DFT results

FeNi₅ in P4/mmm by HSE06 => calculated band gap 0.00 eV
Ca4MnCu5Ni2As8 in I-42m by PBEsol => calculated band gap 0.00 eV
CuSbSTe in C2/m by HSEsol => calculated band gap 0.75 eV
Cr₂Ag₂SbS₆ in C2/m, (010) face, 5.4 Å thick film by PBEsol+DMFT => calculated band gap 0.00 eV